formula; space group; system; method; remark; fraction of the adsorbate-free film's ballistic conductance along the same lattice direction
hexagonal MoP; P-6m2; freestanding 0.8 nm (0001) film, 5 atomic layers, Mo-terminated on both sides, ordered F adlayer of 5.5 atoms/nm² on the top surface, T = 300 K, transport along [11-20]; RPBE on rescaled r2SCAN geometries; "not checked against measurements; for the clean film: functionals differ widely on its moments"; 0.661
CoSi; P213; free-standing 0.66 nm thick (100) film, 12 atomic layers, both faces Co/Si-terminated and cut 0.87 Å above the next Co/Si layer, with 5.2 O atoms/nm² adsorbed in an ordered layer on the top face, 300 K, current along the less conductive in-plane <100> axis; RPBE on rescaled r2SCAN geometries; "not checked against measurements; for the clean film: functionals differ widely on its moments; for the clean film: very sensitive to the Fermi level"; 0.628
TaN; P-6m2; free-standing 0.72 nm thick (0001) film, 5 atomic layers, both faces Ta-terminated, with 6.7 Cl atoms/nm² adsorbed in an ordered layer on the top face, 300 K, current along [1-100]; RPBE on rescaled r2SCAN geometries; "not checked against measurements; a slightly lower magnetic state may exist; the adsorbed atoms are so close that they probably repel and overlap; for the clean film: functionals differ widely on its moments"; 0.561
cubic Rh; Fm-3m; freestanding 1.76 nm (111) film, 8-atomic-layer slab, ordered N adsorption on the top side at a coverage of 8 × 10¹⁴ atoms/cm², conduction along [10-1] at 300 K; RPBE on rescaled r2SCAN geometries; "not checked against measurements; functionals differ widely on its moments; for the clean film: the relaxation wasn't fully converged"; 0.871
Ir; Fm-3m; free-standing 1.09 nm thick (110) film, 8 atomic layers, with 9.5 F atoms/nm² adsorbed in an ordered layer on the top face, 300 K, current along [001]; DFT-r2SCAN; "not checked against measurements; magnetic here, unlike the bulk, perhaps spuriously; functionals differ widely on its moments; for the clean film: a lower magnetic state may have been missed"; 0.657
cubic NiAl; Pm-3m; freestanding 0.72 nm (100) film, 5 atomic layers, Al-terminated on both sides, ordered O adlayer of 6.1 atoms/nm² on the top surface, T = 300 K, transport along [010]; PBEsol on rescaled r2SCAN geometries; "not checked against measurements; for the clean film: a slightly lower magnetic state may exist"; 0.682
tetragonal MoSi2; I4/mmm; freestanding 0.78 nm (001) film, 6 atomic planes, both sides ending in Si 1.29 Å above the adjacent Mo plane as cut, ordered H overlayer adsorbed on the upper side at 9.7 atoms nm⁻², current in the [110] direction at 300 K; RPBE on rescaled r2SCAN geometries; "not checked against measurements; for the clean film: very sensitive to the Fermi level"; 1.91
NiSi2; Fm-3m; free-standing 0.62 nm thick (111) film, 6 atomic layers, both faces Si-terminated and cut 0.78 Å above the next Ni layer, with 8 H atoms/nm² adsorbed in an ordered layer on the top face, 300 K, current along [10-1]; RPBE on rescaled r2SCAN geometries; "not checked against measurements; for the clean film: a slightly lower magnetic state may exist"; 0.823
orthorhombic NiSi; Pnma; freestanding 0.84 nm (001) film, 12 atomic planes, both sides ending in Si 0.59 Å above the adjacent Ni plane as cut, ordered F overlayer adsorbed on the upper side at 5.9 atoms nm⁻², current in the [100] direction at 300 K; PBEsol on rescaled r2SCAN geometries; "not checked against measurements; for the clean film: a slightly lower magnetic state may exist"; 0.819
cubic Mo; Im-3m; freestanding 1.1 nm (100) film, 7-atomic-layer slab, ordered F adsorption on the top side at a coverage of 10.1 × 10¹⁴ atoms/cm², conduction along [001] at 300 K; PBEsol on rescaled r2SCAN geometries; "not checked against measurements; for the clean film: functionals differ widely on its moments"; 0.855
orthorhombic TiSi2; Fddd; freestanding 1.07 nm (001) film, a < b < c setting, 5 atomic layers thick, ordered H adlayer on the top surface at 5.1 atoms/nm², T = 300 K, transport along [100]; RPBE on rescaled r2SCAN geometries; "not checked against measurements; for the clean film: functionals differ widely on its moments"; 0.900
RuAl; Pm-3m; free-standing 2.95 nm thick (110) film, 14 atomic layers, with 7.9 H atoms/nm² adsorbed in an ordered layer on the top face, 300 K, current along [1-10]; RPBE on rescaled r2SCAN geometries; "not checked against measurements; a slightly lower magnetic state may exist; for the clean film: functionals differ widely on its moments"; 0.912
NbAs; I41md; free-standing 0.69 nm thick (100) film, 4 atomic layers, with 2.4 H atoms/nm² adsorbed in an ordered layer on the top face, 300 K, current along [001]; DFT-r2SCAN; "not checked against measurements; a slightly lower magnetic state may exist; for the clean film: a slightly lower magnetic state may exist"; 0.990